Crystal, Symmetry, Functional, Isotropic aggregate VP [km s⁻¹], Aggregate shear-wave velocity VS [km s⁻¹], Debye temperature ΘD from the average sound velocity [K]
Sc2MoAlGa2, "C2/m, monoclinic", DFT-HSE06, 6.241, 3.646, 462.1
AgCuZnSiTeSe3, "P1, triclinic", DFT-PBEsol, 4.073, 2.017, 235.8
Mg2HgSn, "Fm-3m, cubic", DFT-PBEsol, 3.333, 1.698, 202.3
LaCu4Pd, "F-43m, cubic", PET-MAD-S 1.6 (machine-learned potential), 3.964, 1.976, 266.1